Computed values

- Pb2ZrTiO6 (R3m), Mn on Ti's site, with the pure elements as reservoirs: r2SCAN with HSE06 band edges (remark: not checked against measurements) energy of defect formation with the Fermi level at the gap centre 4.16 eV, defect charge state q (EF at midgap) 0.00 e
- AbC CbA-stacked ZrSSe/PtSe2 heterobilayer with ZrSSe on top, ordered Se-Zr-S from the bottom, registry given bottom first, anions in caps, strained to a shared lattice constant a: HSE06-D3(BJ) on r2SCAN+rVV10 geometries (remark: not checked against measurements; sensitive to the layer spacing, which this method didn't relax) energy referenced to the AbC AcB stacking order 131.67 meV per unit cell
- zinc-blende InP, Sr replacing In (Sr_In), q = -1, n_def = 1 × 10²⁰ cm⁻³, no scattering by free carriers: r2SCAN + T-matrix and Boltzmann transport (remark: this method missed its lab check on dopants that give free carriers; the defect's scattering is probably a little low) LTC at 300 K with the defect modelled solely by changes in interatomic force constants 20.7 W/mK
- Cr at the (20-21)[1-210] symmetric tilt grain boundary in hcp Ru, most stable site, one solute atom per 0.72 nm²: r²SCAN shortest Cr-Ru distance from the solute 2.67 Å, Bader charge of the chromium solute 0.87 e, magnetic moment of the Cr solute (Hirshfeld) 2.65 μB, Voronoi atomic volume of segregated Cr 14.8 Å³
- clean (-111) facet of m-ZrO2, band of the skeletal bend at N bonded to two C and two Zr (mixed with the rock of CH3 bonded to N; the higher in wavenumber of 2 such; one mode per cell) at the reacting site after the step SiMe3(NMe2) → SiMe3* + NMe2*, 1.3 nm² surface cell: rev-vdW-DF2 (remark: not checked against measurements; the product may have lower forms) surface-normal component of the infrared intensity per cell 2.6 km/mol
- gaseous GeH3N(C(CH3)(NCH3))(CH3): ωB97X-D3(BJ) molecular dipole moment 2.56 D
- Pt(111), with a quarter layer of O in fcc hollows (2×2), surface Pt atom (bonded to 9 Pt, and to C of the adsorbate; 1.0 Å below the adsorbate-free surface's top heavy atom; one of 2 alike) beside the adsorbed product of the step RuCp2 → Ru(C5H5)* + C5H5*, coverage 0.94 per nm²: RPBE ΔSCF on r2SCAN+rVV10 geometries (remark: its lab check passed, but had no case like this; the program warned about the relaxation's electronic state; the product may have lower forms) Pt 4f7/2 binding energy (referenced to the Fermi level, calibrated to one measured line) 71.21 eV, Pt 4f7/2 core-level shift with respect to the substrate line 0.15 eV
- H3PO4-assisted Si-Ge hydrolysis step in aqueous etching of SiGe (modeled by the SiH(GeH3)(OH)-GeH3 cluster), reactants plus 3 explicit H2O, etchant conc. 1 M, direct non-adduct route: PBE0-D3(BJ)/SMD//B3LYP-D4 (remark: this method missed its lab check; ωB97M-V's barriers for Ge and SiGe are far above those from measured etch rates) ΔG‡ at 25 °C (maximum rise in G from the reactants or any prior minimum) 92.5 kJ mol⁻¹, log10 of the Eyring rate constant per bond (s⁻¹) at 25 °C and 1 M etchant -3.4